Calculated properties

TiCoNiGa (F-43m) by AM05 -> average DOS within approximately ±0.2 eV of the Fermi level 0.922 states/eV per atom, mean Fermi velocity ⟨vF⟩ 2.504 10⁵ m/s, largest single-site spin moment (m_max) 0.000 μB
Pb2PdCl6 (P21/c), (001) face, t_film = 4.0 Å by DFT (r2SCAN) -> E_vac − E_VBM 7.01 eV
BaMg2AgIn (I4mm), Zn substitutional on Ag, with 11.1% zinc by hybrid DFT (HSE06) -> average DOS within approximately ±0.4 eV of the Fermi level 0.541 states/eV per atom
ordered BeHg0.5Zn0.5S2 (Cm), (010) face, t_film = 3.7 Å by hybrid DFT (HSE06) -> surface energy σ 0.18 J m⁻²